formula; method; remark; transition level above valence band (0/-1) [eV]; transition level below conduction band (0/-1) [eV]; transition level relative to the vacuum level (0/-1) [eV]
an adatom of W on free-standing monolayer WS2 (2H) under 2% biaxial compression; HSE06; "the same atoms are lower as another defect; a charge is only barely stable; such values missed their lab check"; 2.55; 0.00; -3.49